formula, space group, case, theory, remark, result
monoclinic AgIrPt₄Al₈, "P2/m, No. 10", -, DFT-r2SCAN, -, electronic DOS in a window of about ±0.4 eV centered on the Fermi energy 0.247 states/eV per atom; polycrystalline shear modulus in the Voigt-Reuss-Hill approximation 75.32 GPa; Hill Young's modulus EH 196.5 GPa; Poisson's ratio (Voigt–Reuss–Hill average) 0.304; longitudinal acoustic velocity (polycrystalline average) 5.197 km/s; shear sound speed (polycrystalline) 2.756 km/s
Zr8Co3Cu, C222, -0.5% biaxial strain in the (010) plane, DFT-r2SCAN, -, electronic DOS in a window of about ±0.4 eV centered on the Fermi energy 1.142 states/eV per atom; energy relative to the unstrained structure 0.255 meV per atom; mean biaxial stress (tension positive) -0.416 GPa
monoclinic Cu₄Ag₂Al₉, "C2/m, No. 12", -, DFT-r2SCAN, -, electronic DOS in a window of about ±0.4 eV centered on the Fermi energy 0.302 states/eV per atom; ΔE vs. C2 order 3.637 meV per atom
trigonal Mn₃NbZn₈, "P3m1, No. 156", under 5 GPa pressure, vdW-DF2, -, electronic DOS in a window of about ±0.4 eV centered on the Fermi energy 0.619 states/eV per atom; DOS spin polarization near EF -38.85 %
hexagonal Ru₂BC, "P-6m2, No. 187", -, DFT-HSE06, "doubtful: the average over energy may be far from the value at the Fermi level itself, and can even change the other way", electronic DOS in a window of about ±0.4 eV centered on the Fermi energy 0.246 states/eV per atom
trigonal CoCu, "P-3m1, No. 164", -, DFT-PBEsol, -, electronic DOS in a window of about ±0.4 eV centered on the Fermi energy 1.001 states/eV per atom; DOS spin polarization near EF -66.02 %; elastic stiffness constant C11 332.1 GPa; elastic stiffness constant C12 135.9 GPa; elastic stiffness constant C13 95.40 GPa; elastic stiffness constant C33 412.4 GPa
tetragonal Ta₂NbMo₃, "I4/mmm, No. 139", ordered I4/mmm structure with 67% unlike-atom pairs, vdW-DF3-opt2, -, electronic DOS in a window of about ±0.4 eV centered on the Fermi energy 0.756 states/eV per atom
monoclinic MgNi₂O₃, "C2/c, No. 15", -, optPBE-vdW, not the ground state, electronic DOS in a window of about ±0.4 eV centered on the Fermi energy 0.290 states/eV per atom; DOS spin polarization near EF -11.30 %; maximum local spin moment 1.551 Bohr magnetons
tetragonal Ti₄Ag₃Au₅, "I4mm, No. 107", ordered I4mm structure with 60% unlike-atom pairs, DFT-PBEsol, -, electronic DOS in a window of about ±0.4 eV centered on the Fermi energy 0.430 states/eV per atom; ΔE vs. Imm2 order 1.805 meV per atom
tetragonal FeNi₉Zn₂, "P4/mmm, No. 123", -, DFT-r2SCAN, -, electronic DOS in a window of about ±0.4 eV centered on the Fermi energy 0.749 states/eV per atom; DOS spin polarization near EF -51.70 %; maximum local spin moment 3.122 Bohr magnetons
monoclinic Pb₅Se₆, "C2/m, No. 12", -, BLYP, -, electronic DOS in a window of about ±0.4 eV centered on the Fermi energy 0.606 states/eV per atom
tetragonal ScAg₂O₄, "I4₁/a, No. 88", "ε_[001] = -0.75%, uniaxial", v2-sregTM, "doubtful: the average over energy may be far from the value at the Fermi level itself, and can even change the other way", electronic DOS in a window of about ±0.4 eV centered on the Fermi energy 0.509 states/eV per atom
tetragonal MnFe₂PtNi₂, "P4mm, No. 99", -, DFT-r2SCAN, doubtful, electronic DOS in a window of about ±0.4 eV centered on the Fermi energy 0.599 states/eV per atom; maximum local spin moment 3.715 Bohr magnetons
trigonal MgCu₇S₅Se₃, "P3m1, No. 156", "(0001) biaxial strain, ε = +1.5%", DFT-HSE06, -, electronic DOS in a window of about ±0.4 eV centered on the Fermi energy 0.617 states/eV per atom
trigonal Ni₂Cu₄Al₉, "P-3m1, No. 164", under 15 GPa pressure, DFT-PBEsol, -, electronic DOS in a window of about ±0.4 eV centered on the Fermi energy 0.214 states/eV per atom
MnGa2Al6, P-62c, -, DFT-r2SCAN, -, electronic DOS in a window of about ±0.4 eV centered on the Fermi energy 0.282 states/eV per atom; total energy with respect to the P-62m configuration with 0% unlike-atom pairs 64.95 meV per atom
tetragonal ZrTa₂Fe₃, "P4/mmm, No. 123", ferromagnetic configuration, DFT-HSE06, -, electronic DOS in a window of about ±0.4 eV centered on the Fermi energy 0.610 states/eV per atom; DOS spin polarization near EF -7.09 %; maximum local spin moment 2.741 Bohr magnetons
C14 Laves phase TiCr₂, -, "(10-10) biaxial strain, ε∥ = -2.25%, ε⊥ = 0", DFT-PBEsol, -, electronic DOS in a window of about ±0.4 eV centered on the Fermi energy 0.715 states/eV per atom; energy relative to the unstrained structure 21.01 meV per atom; mean biaxial stress (tension positive) -12.15 GPa
FeAu3F7, Cmmm, -, OFR2, -, electronic DOS in a window of about ±0.4 eV centered on the Fermi energy 0.361 states/eV per atom; DOS spin polarization near EF -15.90 %; maximum local spin moment 4.137 Bohr magnetons
TaPb2, Fddd, +3% uniaxial strain along [010], OFR2, -, electronic DOS in a window of about ±0.4 eV centered on the Fermi energy 0.559 states/eV per atom
tetragonal Pb₂IrO₄, "P4/mmm, No. 123", keeping the Ba₂IrO₄ lattice, DFT-PBEsol, -, electronic DOS in a window of about ±0.4 eV centered on the Fermi energy 0.491 states/eV per atom; maximum local spin moment 1.417 Bohr magnetons
orthorhombic Ti₂FeIr₂PdZnGa, "I2₁2₁2₁, No. 24", "ε_[100] = -2.4%, uniaxial", vdW-DF2, -, electronic DOS in a window of about ±0.4 eV centered on the Fermi energy 0.373 states/eV per atom; DOS spin polarization near EF 3.96 %; maximum local spin moment 0.476 Bohr magnetons
tetragonal BaLaFeRuO₆, "P-42c, No. 112", -, DFT-PBEsol, -, electronic DOS in a window of about ±0.4 eV centered on the Fermi energy 0.539 states/eV per atom; DOS spin polarization near EF -14.23 %; maximum local spin moment 3.346 Bohr magnetons
trigonal Sr₃Ag₂Zn₂Sb₄, "P-3m1, No. 164", shear strain of +6.75% between the [1-100] and [0001] directions, BLYP, -, electronic DOS in a window of about ±0.4 eV centered on the Fermi energy 0.071 states/eV per atom
Cd5Zn2Se3Te4, Imm2, on the lattice of Pb5Zn2Se3Te4, DFT (LDA), -, electronic DOS in a window of about ±0.4 eV centered on the Fermi energy 0.374 states/eV per atom
rhombohedral Ba₄Pd₄Li₃CuZn₄, "R3m, No. 160", -, DFT-HSE06, -, electronic DOS in a window of about ±0.4 eV centered on the Fermi energy 0.442 states/eV per atom
trigonal HfZr₃STe₇, "P3m1, No. 156", "(0001) biaxial strain, ε = -1.6%", HSE06+D3(BJ), -, electronic DOS in a window of about ±0.4 eV centered on the Fermi energy 0.190 states/eV per atom
monoclinic Ag₃Cd₂AsO₆, "C2/m, No. 12", -, DFT-PBEsol, -, electronic DOS in a window of about ±0.4 eV centered on the Fermi energy 0.152 states/eV per atom; polycrystalline shear modulus in the Voigt-Reuss-Hill approximation 28.80 GPa; Hill Young's modulus EH 79.88 GPa; Poisson's ratio (Voigt–Reuss–Hill average) 0.387; longitudinal acoustic velocity (polycrystalline average) 4.671 km/s; shear sound speed (polycrystalline) 2.009 km/s
monoclinic Zr₈Ir₅RhPd₂, "Cm, No. 8", -, vdW-DF2, -, electronic DOS in a window of about ±0.4 eV centered on the Fermi energy 0.692 states/eV per atom
WMo2TaO8, P2/m, +1.12% shear strain between [100] and [001], WC, -, electronic DOS in a window of about ±0.4 eV centered on the Fermi energy 0.430 states/eV per atom
BaV3O8, C2/m, -1% biaxial strain in the (001) plane, DFT-PBEsol, "doubtful: the average over energy may be far from the value at the Fermi level itself, and can even change the other way", electronic DOS in a window of about ±0.4 eV centered on the Fermi energy 0.311 states/eV per atom
monoclinic TaNb₃N₄, "C2/m, No. 12", -, rev-vdW-DF2, -, electronic DOS in a window of about ±0.4 eV centered on the Fermi energy 0.204 states/eV per atom